Task: estimate the DD-PBE0 on HSE06 geometries result for Sc in an interstitial position in diamond cubic Si (Fd-3m) (charge +1, spin 1, about C3v symmetry, nucleus: Si with 4 Si at 2.35 to 2.36 Å, 4.53 Å from the atom with the most spin, mean of 6 alike) (remark: the ground state is unsure).
Answer: net spin on the atom (in its Voronoi cell) 0.012 electrons

Q: What does hybrid DFT (HSE06) give for Mg on Hf's site next to a vacancy of O in monoclinic HfO2 (P21/c) (charge +1, spin 1/2, on the O site with 3 Hf at a mean 2.08 Å, about C1 symmetry, nucleus: Hf with 7 O at 2.04 to 2.28 Å, 2.28 Å from the atom with the most spin) (remark: this charge is never the stable one)?
A: The net spin on the atom (in its Voronoi cell) is -0.010 electrons and the net d spin on the atom (in its PAW sphere) is -0.010 electrons.